According to transition-state theory on r2SCAN+rVV10, the reaction [C4H9O3P]H* + HfCp2Me2 → [C4H9O3P]Hf(C5H5)2Me* + CH4 (HfCp2Me2 = bis(cyclopentadienyl)dimethylhafnium) at a full inhibitor layer of butylphosphonic acid (bound by BuPO3H2 + OH* → PC4H10O3* + H2O; 3.4 per nm²), less one molecule per cell, on amorphous SiO2 with 4.1 OH per nm² (1.45 nm² cell, gas at 10 Pa) (remark: not checked against measurements; one patch of a glass that a learned potential made; the slab has a lower form; with estimated vibrations) has a log10 of the net rate per site in s⁻¹ at 150 °C, ignoring competing reactions of -1.5, a log10 of the net rate per site in s⁻¹ at 250 °C, ignoring competing reactions of -1.6 and a log10 of the net rate per site in s⁻¹ at 350 °C, ignoring competing reactions of -1.7.